Computed values

With r2SCAN, we obtain for Bi at the fcc Cu Σ9 (221)[1-10] symmetric tilt GB (substituting for Cu 2.2 Å from the boundary plane, one solute atom per 0.77 nm²) (remark: this method missed its lab check) a solute binding energy relative to a substitutional site in bulk Cu, negative if bound of -0.36 eV.